oxygen vacancy with incorporated hydrogen near the interface between amorphous Al₂O₃ and the amorphous InGa₃Zn₂O₈ beneath it, 1.2 Å deep in a-Al₂O₃, measured from interface 1 by HSE (remark: one site in one model; one charge is only metastable; this method missed its lab check) → +1/0 CTL referenced to the VBM of amorphous InGa₃Zn₂O₈ 4.74 eV, +1/-1 CTL referenced to the VBM of amorphous InGa₃Zn₂O₈ 4.10 eV, 0/-1 CTL referenced to the VBM of amorphous InGa₃Zn₂O₈ 3.47 eV
an O vacancy with 2 N in place of 2 O beside it near the interface of amorphous HfO2 on amorphous InGa3Zn2O8, 0.7 Å into the amorphous InGa3Zn2O8 from interface 1 by HISS (remark: one site in one model; a metastable level in HSE06; the glass itself may hold the carrier; the same calculation in HSE06 missed its lab check) → -1/-2 CTL referenced to the VBM of amorphous InGa₃Zn₂O₈ 3.42 eV